DFT results

Calculations on the reaction Hf(CH3)2(Cp)* → Hf(CH3)(Cp)* + CH3* on Hf/N-terminated HfN(100) with RPBE//rev-vdW-DF2 (remark: this method puts whole depositions too far uphill) yield an energy change of the surface reaction, each species adsorbed on its own of -0.03 eV.

With RPBE//r2SCAN+rVV10, we obtain for the reaction ZnEt2 → ZnEt* + Et* (dissociative adsorption) on bare Cu(100) surface (lateral cell area of 1.01 nm²) (remark: not checked against measurements) an energy of the product relative to the separated reactants of 0.05 eV and a reaction energy ΔE, separated reactants → product, at the most favorable site found of -0.09 eV.

Calculations on CO* → C* + O* over Al–Co-terminated CoAl(110) bearing 6.6 CO per nm² (lateral cell area: 0.91 nm²) with rev-vdW-DF2 (remark: not checked against measurements; the layer rearranges into a higher form than its reference, and a lower one may exist) yield an energy change of the surface reaction, each species adsorbed on its own of -0.09 eV.

With optB88-vdW//rev-vdW-DF2, we obtain for the dissociation of adsorbed SiH2I2 into adsorbed SiHI2 and H on PF3-precovered Ni/Si-terminated NiSi(111) (2.6 PF3/nm²) (lateral cell area: 1.16 nm²) (remark: not checked against measurements; it may split as it lands; an adsorbed state may be short-lived) an energy change of the surface reaction, each species adsorbed on its own of -1.38 eV.

With rev-vdW-DF2, we obtain for the surface reaction SiHN(CH3)2* → N(CH3)2* + SiH* on tetragonal MoSi2(110) (Mo/Si termination) (remark: not checked against measurements) an energy change of the surface reaction, each species adsorbed on its own of 0.12 eV.

Calculations on the reaction Y-O + HCl → Y-Cl + H-O of one molecule with one Y-O bond in non-crystalline Y2O3 (for a single typical 2.16 Å bond, target Y 5-fold coordinated by O, leaving O 4-fold by Y at 103°, 116° and 137° to the bond) with rev-vdW-DF2 on r2SCAN+rVV10 geometries (remark: the same calculation in r2SCAN+rVV10 missed its lab check on reaction energies; a learned potential made the glass; other bonds change too; the search is unsure in glasses with a metal; the molecule falls apart with no barrier; the attacked bond doesn't fully break; includes a lasting rearrangement of the glass) yield a reaction energy ΔE referenced to the isolated molecule and the bare glass, negative if favorable of -0.14 eV.

Calculations on the reaction CNH2* → NH2* + C* on Sc/Si-terminated ScSi(010) (axes c < a < b) with rev-vdW-DF2 (remark: not checked against measurements) yield an energy change of the surface reaction, each species adsorbed on its own of -0.86 eV.

Calculations on the etch step (*N)2Si(OH)2 + H2O(g) → (*N)Si(OH)3 + *NH (H2O breaking the Si-N back bond; once the site has reacted with 1 H2O) on amorphous Si3N4 surface terminated with 4.3 NH2 and 4.3 NH per nm² (site: Si, initial bonds: O 1.65 Å, O 1.66 Å, N 1.74 Å, N 1.74 Å, bond broken: 1.74 Å, cell area: 1.16 nm²) with r2SCAN+rVV10 (remark: not checked against measurements; its edge-sharing tetrahedra may be unusually reactive; one patch of a glass that a learned potential made; one site of one small amorphous model; the surface is metastable, as it has a lower form) yield an E(product) − E(separated reactants) of -0.54 eV.